compound & symmetry & method & result \\
\hline
Mg2HgSSe2 & P3m1 & r2SCAN+SOC & formation energy -1.1 eV per atom \\
AgIr$_2$Cu & P4/mmm & rev-vdW-DF2 & atomic volume 14 Å3/atom \\